First-principles data

- Hf-Ti-In compound HfTi2In in #47: PBEsol bulk modulus 108 GPa
- Mo3N2 (molybdenum nitride) in #166: SevenNet-0 (machine-learned potential) volume 11.4 Å³ per atom